We ran r2SCAN+rVV10 on Pb on free-standing graphene with an N_4 divacancy (N substituting rim carbons) (where it lands) and found that its Bader charge on the Pb atom is 1.24 e, its m$_{Hirshfeld}$(Pb) is 0.00 μB, its spin moment of the whole cell (N↑ − N↓) is 0 μB and its shortest Pb-N distance is 2.34 Å.

We ran r2SCAN on Pb on Al's site in alpha-Al2O3 (R-3c) (charge -1, atom: Pb with 6 O at 2.19 to 2.47 Å, part of the defect) and found that its net Bader charge on Pb in the ground state is 1.35 e.

When PbTe (Fm-3m) is calculated with r2SCAN, the Bader charge of Pb (on the site beside 6 Te) is 0.77 e and the Bader charge of Te (on the site beside 6 Pb) is -0.77 e.

When Pb_Ge at the (0001) I3 (T2) stacking fault in Ge (P6$_{3}$/mmc, No. 194) (charge 0) is calculated with r2SCAN (VASP), the lead Bader net charge at the nearest site to the fault plane is 0.1 e, the d$_{min}$(Pb–Ge) at the site closest to the fault plane is 2.636 Å, the off-center displacement of Pb at the site closest to the fault plane is 0.01 Å, the Q$_{Bader}$(Pb), far from the fault is 0.1 e, the minimum Pb–Ge distance far from the fault plane is 2.640 Å and the off-site shift Δr(Pb) at a site remote from the fault is 0.01 Å.

We ran r2SCAN on an extra Pb atom in hydrogenated amorphous silicon carbonitride (SiCN:H) with 39% H (charge 0, mean over cells) (remark: the glass is a bond-switching model) and found that its q$_{Bader}$(Pb) at the starting point of migration is 0.83 e, its total spin moment at the initial state (IS) of the hop is 0 μB, its first-neighbor distance of Pb at the starting point of the migration path is 2.13 Å and its E$_{strain}$(IS) of the amorphous host, migration is 3.76 eV.

We ran r2SCAN on (111) cleavage with Pb replacing Al atoms at the fracture plane in Al (Fm$\bar{3}$m, No. 225) (3.63 Pb per nm² or 1 per 4 primitive cells of the plane, neutral cell, cut between atomic planes 2.30 Å apart, with Pb in the crystal before cleaving) and found that its Bader charge on Pb is -1.24 e, its minimum Pb-Al distance is 2.82 Å and its expansion perpendicular to the sheet is 0.31 Å.

We ran r2SCAN+rVV10 on single Pb atom on a pristine 2D GaSe sheet, one monolayer thick and freestanding (where it lands) and found that its Bader charge on the Pb atom is 0.14 e, its m$_{Hirshfeld}$(Pb) is 1.50 μB, its spin moment of the whole cell (N↑ − N↓) is 2 μB and its shortest Pb-Se distance is 2.85 Å.

When Pb substituting for Ag at an intrinsic stacking fault (ISF) on (111) in Ag (Fm$\bar{3}$m, No. 225) is calculated with r2SCAN (VASP), the lead Bader net charge at the nearest site to the fault plane is 0.2 e, the d$_{min}$(Pb–Ag) at the site closest to the fault plane is 2.968 Å, the off-center displacement of Pb at the site closest to the fault plane is 0.00 Å, the Q$_{Bader}$(Pb), far from the fault is 0.2 e, the minimum Pb–Ag distance far from the fault plane is 2.967 Å and the off-site shift Δr(Pb) at a site remote from the fault is 0.00 Å.

When Hf-site Pb in monoclinic HfO$_{2}$ (P2$_{1}$/c, No. 14) (charge -2, atom: Pb with 7 O at 2.25 to 2.55 Å, part of the defect) is calculated with r2SCAN, the net Bader charge on Pb in the ground state is 1.43 e.

We ran r2SCAN on Si-site Pb in β-Si$_{3}$N$_{4}$ (charge -2, atom: Pb with 4 N at 2.23 to 2.59 Å, part of the defect) and found that its net Bader charge on Pb in the ground state is 1.09 e.

When Pb on Ru's site at the top of the slip by 1/3[1-100] on (0001) in Ru (P63/mmc) is calculated with r2SCAN, the lead Bader net charge at the nearest site to the fault plane is 0.30 e, the nearest-neighbour distance of Pb at the site closest to the fault plane is 2.715 Å, the Q$_{Bader}$(Pb), far from the fault is 0.34 e, the Pb nearest-neighbour distance far from the fault plane is 2.744 Å and the relaxation volume Ω$_{rel}$ in the bulk-like region distant from the fault is 8.1 Å³.

When lead on the platinum sublattice at the γ$_{us}$ configuration for (111) slip by 1/6[11$\bar{2}$] in Pt (Fm$\bar{3}$m, No. 225) is calculated with r2SCAN, the lead Bader net charge at the nearest site to the fault plane is 0.94 e, the nearest-neighbour distance of Pb at the site closest to the fault plane is 2.815 Å, the Q$_{Bader}$(Pb), far from the fault is 0.97 e, the Pb nearest-neighbour distance far from the fault plane is 2.819 Å and the relaxation volume Ω$_{rel}$ in the bulk-like region distant from the fault is 6.8 Å³.

When one Pb atom on free-standing pristine monolayer 1T-PtSe2 (where it lands) is calculated with r2SCAN+rVV10, the Bader charge on the Pb atom is 0.76 e, the m$_{Hirshfeld}$(Pb) is 0.00 μB, the spin moment of the whole cell (N↑ − N↓) is 0 μB and the shortest Pb-Se distance is 2.86 Å.